Simulation summary

r²SCAN gives CrPO₄ (chromium phosphate) (Pnma) a heat of formation of -2.41 eV/atom. r2SCAN+rVV10 gives GdAg₁₄Cd₆InSn₆Te₁₄Se₁₄ (P1) a heat of formation of -0.34 eV/atom. r²SCAN gives Cu₂S (copper(I) sulfide) (P3₁21) (no spin) a heat of formation of -0.11 eV/atom. In the lab, Cu2S (P21/c) shows a formation enthalpy of -19 kcal/mol (crystalline, from alpha sulfur). r2SCAN+rVV10 predicts that LiMg₂AlTe₄ (I-42m) has a heat of formation of -0.92 eV/atom.